Q: What does DFT-PBE give for ZrAsP (space group Pmc21) (remark: doubtful: it includes the strain energy of another functional's geometry)?
A: The mixing enthalpy with respect to Pnma ZrAs2 and Pnma ZrP2 is 27.07 meV atom⁻¹.